Relaxed structures from a DFT study of Mn on Mg's site in MgZnSe2 (P-4m2)

They can include metastable forms and reference structures, such as a clean host or a free molecule. Learned potentials proposed many of the starting structures, and made any amorphous part.

A periodic cell (Mg11MnSe24Zn12, charge -3, net moment 4 μB), relaxed in DD-RSH-CAM:
48
Lattice="-4.0806 -8.1612 -5.8158 4.0806 -8.1612 5.8158 -8.1612 4.0806 5.8158" pbc="T T T"
Zn -2.05 -10.205 -2.908
Zn -6.097 -6.107 -2.866
Zn -2.049 -6.108 -2.905
Se -2.042 -12.256 -1.512
Se -6.12 -8.16 -1.484
Se -2.045 -8.158 -1.511
Se -6.119 -4.061 -1.466
Se -2.048 -4.064 -1.501
Mg -4.067 -12.251 -0.001
Mg -4.072 -8.162 -0.004
Mg -8.17 -4.074 0.012
Mg -4.071 -4.072 0.012
Mg -0.008 -4.069 -0.012
Se -0.002 -14.275 1.495
Se -4.057 -10.202 1.481
Se -0.019 -10.207 1.464
Se -8.173 -6.121 1.495
Se -4.068 -6.123 1.492
Se -0.023 -6.119 1.461
Se -8.17 -2.034 1.503
Se -4.051 -2.036 1.506
Se -0.002 -2.042 1.49
Zn -6.115 -10.203 2.887
Zn -2.031 -10.199 2.929
Zn 2.022 -10.204 2.883
Zn -6.12 -6.127 2.907
Zn -2.035 -6.135 2.928
Zn -6.109 -2.033 2.906
Zn -2.013 -2.049 2.949
Se -6.09 -12.243 4.29
Se -6.128 -8.168 4.312
Se -2.041 -8.165 4.339
Se 2.012 -8.16 4.276
Se -6.125 -4.081 4.31
Se -2.04 -4.104 4.337
Se -6.128 0.005 4.319
Mg -8.167 -8.173 5.802
Mg -4.095 -8.164 5.811
Mg 0.016 -8.165 5.821
Mg -8.166 -4.083 5.799
Mg -4.091 -4.091 5.807
Mg -4.089 0.003 5.81
Se -4.091 -6.126 7.308
Se 0.038 -6.128 7.307
Se -4.095 -2.045 7.295
Zn -2.022 -6.125 8.705
Zn -6.141 -2.04 8.691
Mn -4.079 -4.075 11.588

A periodic cell (Mg11MnSe24Zn12, charge -2, net moment 5 μB), relaxed in DD-RSH-CAM:
48
Lattice="-4.0806 -8.1612 -5.8158 4.0806 -8.1612 5.8158 -8.1612 4.0806 5.8158" pbc="T T T"
Zn -2.041 -10.205 -2.901
Zn -6.116 -6.115 -2.896
Zn -2.04 -6.112 -2.902
Se -2.035 -12.252 -1.501
Se -6.118 -8.159 -1.491
Se -2.043 -8.159 -1.501
Se -6.117 -4.074 -1.484
Se -2.042 -4.069 -1.497
Mg -4.071 -12.247 0
Mg -4.076 -8.159 0.002
Mg -8.164 -4.079 0.001
Mg -4.076 -4.077 0.007
Mg -0.005 -4.074 -0.008
Se 0 -14.267 1.508
Se -4.072 -10.202 1.488
Se -0.008 -10.207 1.475
Se -8.166 -6.119 1.493
Se -4.08 -6.12 1.497
Se -0.01 -6.118 1.474
Se -0.001 -2.053 1.508
Se -8.165 -2.04 1.495
Se -4.077 -2.036 1.501
Zn -6.118 -10.204 2.893
Zn -2.033 -10.204 2.907
Zn -6.125 -6.123 2.906
Zn -2.036 -6.125 2.906
Zn -6.123 -2.039 2.905
Zn -2.037 -2.042 2.919
Se -6.105 -12.245 4.299
Se -6.121 -8.167 4.313
Se -2.037 -8.164 4.321
Se 2.018 -8.162 4.284
Se -6.121 -4.081 4.317
Se -2.034 -4.088 4.325
Se -6.126 0.003 4.316
Mg -8.16 -8.169 5.806
Mg -4.08 -8.167 5.808
Mg 0.008 -8.164 5.814
Mn 4.07 -8.161 5.803
Mg -8.164 -4.082 5.807
Mg -4.078 -4.084 5.81
Mg -4.085 0.004 5.812
Se -4.08 -6.126 7.301
Se 0.013 -6.128 7.308
Se -4.081 -2.04 7.3
Zn -6.127 -6.126 8.701
Zn -2.035 -6.125 8.708
Zn -6.129 -2.036 8.7
